Simulation summary

formula; case; functional; remark; Ti solute magnetic moment [μ_B]
Σ5 (310) symmetric tilt grain boundary about the [001] axis in L12 Al3Sc, with Ti substituting for Al; segregant areal density 1.89 nm^-2; r²SCAN; the functionals differ on the solute's moment; 0.55